First-principles data

With mBEEF, we obtain for AlBi2ClS4 [No. 12] (at 1.5 GPa) a theoretical smallest direct gap of 2.376 eV.
With HSE06+D3(BJ), we obtain for Bi2S9Sb2Sc2 [No. 8] a theoretical smallest direct gap of 1.741 eV.
Calculations on BaHLiO [No. 129] with DSH yield a theoretical smallest direct gap of 4.207 eV.
With DFT (r2SCAN), we obtain for ordered Mg0.5Hg0.25Zn0.25S [No. 160] (on the lattice of Cd2HgZnS4) a theoretical smallest direct gap of 1.338 eV.
Calculations on Ba5Bi2O2 [No. 123] with TPSSh yield a theoretical smallest direct gap of 0.675 eV.
With mTASK, we obtain for SiBr3 [R-3] a theoretical smallest direct gap of 6.311 eV.
With M06-SX, we obtain for β-MoSi2 [No. 180] (+1.6% biaxial strain in the (10-10) plane) a theoretical smallest direct gap of 1.367 eV.
With HSE06@PBE, we obtain for α-B2O3 [P3121] (started as P31) a theoretical smallest direct gap of 8.789 eV.
With HSE06@PBE, we obtain for AlGa2In3P6 [No. 6] (+2.25% shear strain between [010] and [100]) a theoretical smallest direct gap of 1.860 eV.
With DFT (LDA), we obtain for CHN [No. 107] (at 2 GPa) a theoretical smallest direct gap of 6.367 eV.
With DD-r2SCANH, we obtain for AsN5Sc6 [No. 157] (+0.5% biaxial strain in the (0001) plane) a theoretical smallest direct gap of 3.006 eV.
With rev-vdW-DF2, we obtain for ScSb3Se4TeS [Pm] a theoretical smallest direct gap of 0.477 eV.